DFT results

crystal & symmetry & theory & conduction-band effective mass along the bc-plane normal [m0] & electron effective mass along [001] [m0] & effective mass of electrons along the crystallographic b axis [m0] \\
\hline
monoclinic MnGa2Cl8 & Pc, no. 7 & r2SCAN+U+rVV10 & 0.71 & 2.2 & 3.0 \\